Formula; Space group; System; Functional; Remark; Result
interstitial Ru impurity in hydrogenated silicon carbonitride dielectric (amorphous SiCN:H, [H] = 21 at.%); -; mean of per-cell minimum-energy sites; HSE06 on r2SCAN geometries; "not checked against measurements; the glass is a bond-switching model; charge or spin leaves the guest in some cells; the guest binds to a flaw of the glass in some cells; this method may prefer other sites; inside a band"; (2+/3+) level relative to the valence band maximum -0.77 eV
InAlP2; P-4m2, no. 115; beryllium replacing aluminum; HSE06; "may be too deep; not checked against measurements"; "(1−/0) level relative to the valence band maximum 0.20 eV; (1−/0) level's depth below the conduction band minimum 2.07 eV"
Si; -; boron-sulfur pair (B(Si)–S(Si)), total magnetization (μB): 0 for q = +1, 1 for q = 0; DD-r2SCAN; -; "(0/1+) level relative to the valence band maximum 0.76 eV; (0/1+) level's depth below the conduction band minimum 0.38 eV"
a-SiOC with 9% C and no H, with a single Y interstitial; -; mean of per-cell minimum-energy sites; DD-PBE0 on r2SCAN geometries; "not checked against measurements; the glass is a bond-switching model"; (0/1+) level relative to the valence band maximum 5.41 eV